Computed values

formula & system & functional & remark & transition level below conduction band (0/-1) [eV] & transition level above valence band (0/-1) [eV] \\
\hline
N on O's site in amorphous InGaZnO4 of low density (5.24 g/cm³) & at an O site originally bonded to Ga at 1.83 Å, Zn at 1.98 Å, In at 2.05 Å & r²SCAN & a learned potential made the glass; not checked against measurements, and a related check on crystals missed; a single hole may be bound too weakly; one site in one model & 0.59 & 0.75 \\